{"formula": "La2CuTe4", "sg": "P21/m", "xc": "r²SCAN+rVV10", "average volume per atom [Å³ per atom]": 30.1}
{"formula": "SrRh4B", "sg": "No. 191", "xc": "r2SCAN", "average volume per atom [Å³ per atom]": 15.7}
{"formula": "SrFePuN3", "sg": "P21/m", "xc": "r2SCAN", "average volume per atom [Å³ per atom]": 16.0}
{"formula": "RbCuZnSe2", "sg": "No. 67", "xc": "r²SCAN+rVV10", "average volume per atom [Å³ per atom]": 25.1}
{"formula": "HfVCAs", "sg": "No. 186", "xc": "r2SCAN", "average volume per atom [Å³ per atom]": 13.7}
{"formula": "Mn3Ti3Sn2O16", "sg": "No. 8", "xc": "r²SCAN+U", "average volume per atom [Å³ per atom]": 11.5}
{"formula": "BaZnGe3", "sg": "No. 107", "xc": "r2SCAN", "average volume per atom [Å³ per atom]": 22.6}
{"formula": "Ag8In2Ga3", "sg": "No. 10", "xc": "r2SCAN", "average volume per atom [Å³ per atom]": 18.4}